Simulation summary

| formula | space group | case | method | remark | result |
|---|---|---|---|---|---|
| GaAl7N8 (gallium aluminum nitride) | Amm2 | neutral Ga_{Al} (site 5 of 5), 64-atom cell, chemical potentials of the pure elements | DFT (r2SCAN) | - | energy of formation 2.5 eV |
| CdI2-type TiTe2 | - | - | DFT-LDA | - | density of electronic states g(E) within roughly 0.4 eV on either side of the Fermi level 0.560 states/eV per atom |
| Ga10Al6PSe13S2 | P3m1 | intermediate pair | HSE06+D3(BJ) | doubtful: it includes the strain energy of another functional's geometry | pair interaction energy E_int (negative values indicate attraction) -0.252 eV |
| Ba2PtAs2 (barium platinum arsenide) | C2/m | Te_{As} (3-fold site), 1 out of 12 | MS-B86bl | - | density of electronic states g(E) within roughly 0.4 eV on either side of the Fermi level 0.388 states/eV per atom |